Simulation summary

GGA-PBE run on rhombohedral Fe8 Ge1 Mn4 Si3 [R3m, rhombohedral] finished: enthalpy of formation = -0.28 eV per atom
r²SCAN run on monoclinic ordered Sc0.5Al0.5N [Cm, monoclinic], uniaxial strain ∥ [001]: +1.5% finished: unit-cell edge length a = 5.826 Å, b = 10.03 Å, c-axis lattice parameter = 5.002 Å, ρ_calc = 3.406 g/cc, mean NN distance = 1.938 Å, shortest center-to-vertex distance in the Sc coordination polyhedron = 2.062 Å